r²SCAN+SOC predicts that a sheet of MoReS4 (+1% biaxial strain in its plane) has a work function Φ of 4.5 eV.